Simulation summary

r²SCAN with hybrid band edges gives amorphous Y2O3 deposited on AlGaAs2 (remark: a learned potential made the glass; this method failed its lab check) an electron barrier of 1.066 eV and a hole barrier of 2.662 eV.